Simulation summary

[r2SCAN] glassy Ga2O3, Ga atom (bonded to 5 O; 2.64 Å from the defect) (the higher in coupling of 2 such) at an O vacancy holding two H (charge +2; as one H on metal and a hydroxyl; the missing O was bonded to 3 Ga; nearest metals Ga at 1.7 Å, Ga at 2.1 Å, Ga at 2.9 Å, Ga at 3.3 Å and Ga at 3.4 Å) (remark: such values missed their lab check; a learned potential made the glass): quadrupole coupling C_Q of ⁷¹Ga = -13.3 MHz, field-gradient asymmetry η = 0.33
[LAK on r2SCAN geometries] amorphous ternary oxide containing indium and gallium in a mole ratio of 1 to 2, Ga atom (bonded to 4 O; 3.87 Å from the defect) at an O vacancy holding one H (charge +1; as H on metal; the missing O was bonded to 3 Ga; nearest metals Ga at 1.7 Å, Ga at 1.9 Å, Ga at 2.2 Å, In at 3.2 Å and Ga at 3.7 Å) (remark: such values missed their lab check; a learned potential made the glass; includes a lasting rearrangement of the glass): quadrupole coupling C_Q of ⁷¹Ga = -17.1 MHz
[r2SCAN] amorphous ternary oxide containing indium and gallium in a mole ratio of 1 to 5, Ga atom (neighbours O at 1.84, 1.87 and 1.87 Å; H at 1.54 Å; nearest metal Ga at 3.13 Å; 1.54 Å from the defect) at an O vacancy holding two H (charge 0; as two H on metals; the missing O was bonded to 1 In and 2 Ga; nearest metals Ga at 2.0 Å, In at 2.0 Å, Ga at 2.4 Å, Ga at 3.0 Å and Ga at 3.2 Å) (remark: such values missed their lab check; a learned potential made the glass): quadrupole coupling C_Q of ⁷¹Ga = -24.5 MHz, field-gradient asymmetry η = 0.49
[HSE06 on r2SCAN geometries] amorphous ternary oxide containing gallium and zinc in a mole ratio of 2 to 1, Ga atom (bonded to 4 O at 1.83 to 1.87 Å) (the highest in coupling of 3 such), defect-free, quenched sample 4 (remark: such values missed their lab check; a learned potential made the glass): quadrupole coupling C_Q of ⁷¹Ga = 15.1 MHz
[r2SCAN] amorphous ternary oxide containing gallium and zinc in a mole ratio of 5 to 1, Ga atom (neighbours O at 1.81, 1.85 and 1.85 Å; H at 1.62 Å; nearest metal Ga at 3.09 Å; 1.62 Å from the defect) at an O vacancy holding two H (charge 0; as two H on metals; the missing O was bonded to 3 Ga; nearest metals Ga at 1.8 Å, Ga at 2.1 Å, Ga at 2.2 Å, Ga at 3.1 Å and Zn at 3.4 Å) (remark: such values missed their lab check; a learned potential made the glass): quadrupole coupling C_Q of ⁷¹Ga = -9.8 MHz, field-gradient asymmetry η = 0.75